We ran ωB97M-V//PBE0-D3(BJ) on the gas-phase reaction AuMe3(PF3) → AuMe3 + PF3 (remark: this method missed its lab check) and found that its bond strength as the dissociation enthalpy at T = 298 K is 107.5 kJ mol⁻¹, its reaction free energy at 298 K and 1 bar is 59 kJ mol⁻¹, its reaction free energy at 500 K and 1 bar is 25 kJ mol⁻¹ and its reaction free energy at 700 K and 1 bar is -8 kJ mol⁻¹.